First-principles data

Q: What does HSE06 on r2SCAN geometries give for an In atom (bonded to 5 O; 2.51 Å from the defect) at interstitial H (charge +1; as a hydroxyl; nearest metals In at 2.5 Å, Ga at 2.5 Å, Ga at 2.7 Å, Ga at 3.1 Å and Ga at 3.1 Å) in amorphous InGaO_x (In/Ga = 1/1) (remark: such values missed their lab check, which had only other elements; a learned potential made the glass; includes a lasting rearrangement of the glass)?
A: The ¹¹⁵In quadrupolar coupling constant C_Q is 95 MHz.

Task: estimate the HSE06 on r2SCAN geometries result for an In atom (with a share of the trapped electrons; neighbours O at 2.21, 2.22, 2.23, 2.27 and 2.46 Å; nearest metal Ga at 3.02 Å; 5.73 Å from the defect) at an O vacancy holding one H (charge -1; as H on metal; the missing O was bonded to 2 In and 2 Zn; nearest metals Zn at 1.8 Å, Zn at 1.9 Å, In at 2.4 Å, In at 3.1 Å and Zn at 3.5 Å) in amorphous In-Ga-Zn-O (In:Ga:Zn = 2:1:3) (remark: such values missed their lab check, which had only other elements; a learned potential made the glass; the structure isn't a minimum in HSE06; it may ionize in a larger cell; metals trap two of the electrons, and in HSE06 such forms are almost never as stable as charge +1).
Answer: ¹¹⁵In quadrupolar coupling constant C_Q 176 MHz and η_Q 0.08